At the rev-vdW-DF2 level, RuCp2 adsorbed on Al-terminated RuAl(100) precovered with 2.5 (Cp) per nm² (slab area 1.61 × 10⁻¹⁴ cm² per cell) shows a maximum Ru–C bond distance in the adsorbate of 2.19 Å and a maximum C–C bond distance in the adsorbate of 1.44 Å.